First-principles data

Formula & Symmetry & Case & Method & Remark & Result \\
\hline
monoclinic SnSi$_2$ & No. 12 & - & LDA & - & density of states within about 0.4 eV of the Fermi level 0.145 states/eV per atom \\
iron(II) sulfide (FeS) & - & substitutional Li impurity at the Fe site (LiFe) in a sheet, Li doping level: 25% & PBE & doubtful & work function 4.87 eV \\
monoclinic CuCo$_2$ & No. 10 & - & PBE & - & density of states within about 0.2 eV of the Fermi level 1.083 states/eV per atom; spin polarisation near the Fermi level -70.79 %; largest spin moment on one atom 1.647 μB \\
orthorhombic ordered W$_{0.75}$Mo$_{0.25}$Te$_2$ & No. 25 & substitutional Br impurity at the Te site (BrTe) (site 3 of 4), 1 in every 16 substituted & PBE+D3(BJ) & - & substitution energy 0.25 eV \\
Bi$_2$Sb$_2$SeS$_3$Te$_2$ & - & nanosheet & r2SCAN & doubtful: the cell and its end members may not have kept one structure & energy of mixing from BiSbSe2Te and BiSbS2Te as such sheets -5.429 meV/atom \\
InGaAlP3 & Imm2 & (010) surface, 4.0 Å film & PBE & - & ionization energy 5.51 eV \\
monoclinic SnVS$_3$Se & No. 11 & nanosheet, 1 layer thick & PBE+D3(BJ) & - & formation energy -0.50 eV/atom \\
rhombohedral GaTlSeTe & No. 160 & nanosheet, 2-layer slab & HSEsol & - & calculated band gap 0.90 eV \\
monoclinic BiSbSeTe$_2$ & No. 10 & - & PBE+D3(BJ) & - & formation energy -0.24 eV/atom \\
ZrO2 & P42/nmc & (100) surface, 5.4 Å film & PBE & - & ionization energy 4.93 eV \\
orthorhombic silica (SiO$_2$) & No. 74 & neutral O vacancy (VO) (site 1 of 3), O-rich environment, 36 atoms per supercell & MACE-MPA-0 (machine-learned potential) & - & formation energy 5.78 eV \\
Al2NP & R-3m & - & revPBE & - & density of states within about 0.2 eV of the Fermi level 0.199 states/eV per atom; mean Fermi velocity 8.005 10⁵ m/s \\
Ta8N5 & P4/mmm & Sb substituting for Ta (site 4 of 4), 12.5% Sb & WC & - & density of states within about 0.4 eV of the Fermi level 0.471 states/eV per atom \\
tetragonal CZTS (Cu$_2$ZnSnS$_4$) & No. 121 & neutral Zn on the Sn site (ZnSn), 32-atom host supercell & PBEsol & - & largest spin moment on one atom 0.000 μB \\
tetragonal Al$_5$Ni$_3$ & No. 123 & - & revPBE & doubtful: it includes the strain energy of another functional's geometry & formation energy -0.41 eV/atom \\
delafossite CoPdO$_2$ & - & - & PBEsol & - & volume 10.1 Å³/atom \\